{"formula": "Y₂PdZn₃Al₄", "sg": "P-4m2", "xc": "r2SCAN", "Fermi-level DOS projected onto Y 4d orbitals (per eV per Y atom)": 0.83, "Fermi-level DOS projected onto Pd 4d orbitals (per eV per Pd atom)": 0.22, "Fermi-level DOS projected onto Zn 3d orbitals (per eV per Zn atom)": 0.016, "Fermi-level DOS projected onto Al 3p orbitals (per eV per Al atom)": 0.33}
{"formula": "Ca2Ga2Si", "sg": "C2/m", "xc": "r2SCAN", "Fermi-level DOS projected onto Ca 3d orbitals (per eV per Ca atom)": 0.22, "Fermi-level DOS projected onto Ga 4s orbitals (per eV per Ga atom)": 0.012, "Fermi-level DOS projected onto Ga 4p orbitals (per eV per Ga atom)": 0.23, "Fermi-level DOS projected onto Si 3p orbitals (per eV per Si atom)": 0.14}
{"formula": "Ti₂CO", "sg": "I4₁/amd", "xc": "r2SCAN", "Fermi-level DOS projected onto Ti 3d orbitals (per eV per Ti atom)": 0.66, "Fermi-level DOS projected onto C 2p orbitals (per eV per C atom)": 0.059, "Fermi-level DOS projected onto O 2p orbitals (per eV per O atom)": 0.092}
{"formula": "NbCo₂B₂", "sg": "P2₁/m", "xc": "r2SCAN", "Fermi-level DOS projected onto Nb 4d orbitals (per eV per Nb atom)": 0.58, "Fermi-level DOS projected onto Co 3d orbitals (per eV per Co atom)": 0.57, "Fermi-level DOS projected onto B 2p orbitals (per eV per B atom)": 0.16}